LaTl2Sn (P4/mmm)
functional: r²SCAN
n(Tl 6p) per atom summed over filled states: 1.7
normalized first moment of the occupied Tl 6p projected density of states about E_F: -2.74 eV
n(Sn 5s) per atom summed over filled states: 1.4
normalized first moment of the occupied Sn 5s projected density of states about E_F: -6.83 eV
n(Sn 5p) per atom summed over filled states: 2.4
normalized first moment of the occupied Sn 5p projected density of states about E_F: -2.05 eV

barium magnesium ruthenium oxide (BaMg2Ru2O7) (I4/mmm)
functional: r²SCAN
n(Ba 5p) per atom summed over filled states: 5.9
normalized first moment of the occupied Ba 5p projected density of states about E_F: -12.36 eV
n(Ru 4d) per atom summed over filled states: 5.9
normalized first moment of the occupied Ru 4d projected density of states about E_F: -4.11 eV
n(O 2p) per atom summed over filled states: 5.1
normalized first moment of the occupied O 2p projected density of states about E_F: -4.45 eV

potassium protactinium neptunium selenide (K2Pa2NpSe6) (C2/m)
functional: r²SCAN+rVV10
n(Np 5f) per atom summed over filled states: 4.2
occupied Np 5f band center relative to the valence band maximum: -1.50 eV
n(Se 4p) per atom summed over filled states: 4.6
occupied Se 4p band center relative to the valence band maximum: -3.66 eV

scandium zinc gallium oxide (Sc4ZnGaO) (Cmcm)
functional: r²SCAN
n(Sc 3d) per atom summed over filled states: 1.8
normalized first moment of the occupied Sc 3d projected density of states about E_F: -1.65 eV
n(Zn 3d) per atom summed over filled states: 9.9
normalized first moment of the occupied Zn 3d projected density of states about E_F: -7.00 eV
n(Ga 4s) per atom summed over filled states: 1.3
normalized first moment of the occupied Ga 4s projected density of states about E_F: -6.26 eV

palladium gold antimonide (Pd3AuSb8) (R-3)
functional: r²SCAN
n(Sb 5p) per atom summed over filled states: 3.3
normalized first moment of the occupied Sb 5p projected density of states about E_F: -3.26 eV

Fe2P-type Mn2P
functional: r²SCAN
n(Mn 3d) per atom summed over filled states: 5.8
normalized first moment of the occupied Mn 3d projected density of states about E_F: -2.49 eV
n(P 3p) per atom summed over filled states: 3.9
normalized first moment of the occupied P 3p projected density of states about E_F: -5.11 eV

Er-Be compound ErBe13 (Fm-3c)
functional: r²SCAN
n(Er 5d) per atom summed over filled states: 2.0
normalized first moment of the occupied Er 5d projected density of states about E_F: -2.57 eV

Pd(NH3)2(NO2)2 (P-1)
functional: r²SCAN+rVV10
n(H 1s) per atom summed over filled states: 0.5
occupied H 1s band center relative to the valence band maximum: -6.94 eV

scandium titanium tin nitride (Sc2TiSnN) (P4/mmm)
functional: r²SCAN
n(Sn 5p) per atom summed over filled states: 3.3
normalized first moment of the occupied Sn 5p projected density of states about E_F: -3.07 eV
n(N 2p) per atom summed over filled states: 4.2
normalized first moment of the occupied N 2p projected density of states about E_F: -4.84 eV

yttrium magnesium chromium oxide (Y2MgCrO6) (P-1)
functional: r²SCAN+U
n(Y 4d) per atom summed over filled states: 1.2
occupied Y 4d band center relative to the valence band maximum: -3.22 eV
n(Cr 3d) per atom summed over filled states: 3.9
occupied Cr 3d band center relative to the valence band maximum: -3.08 eV
n(O 2p) per atom summed over filled states: 5.0
occupied O 2p band center relative to the valence band maximum: -2.70 eV

KOsTeO6 (P312)
functional: r²SCAN
n(K 3p) per atom summed over filled states: 6.0
occupied K 3p band center relative to the valence band maximum: -11.77 eV
n(Os 5d) per atom summed over filled states: 5.2
occupied Os 5d band center relative to the valence band maximum: -4.27 eV
n(Te 5s) per atom summed over filled states: 0.8
occupied Te 5s band center relative to the valence band maximum: -10.29 eV

C15H9F5N2O2 (P-1)
functional: r²SCAN+rVV10
n(C 2p) per atom summed over filled states: 2.5
occupied C 2p band center relative to the valence band maximum: -5.28 eV
n(H 1s) per atom summed over filled states: 0.6
occupied H 1s band center relative to the valence band maximum: -6.00 eV
n(O 2p) per atom summed over filled states: 4.7
occupied O 2p band center relative to the valence band maximum: -3.27 eV